DFT results

| crystal | space group | method | remark | mixing energy relative to MgO2 and MgTe2 in the Pa-3 structure [meV/atom] |
|---|---|---|---|---|
| Mg4TeO7 | R3 | B1WC | doubtful: it includes the strain energy of another functional's geometry | 260.1 |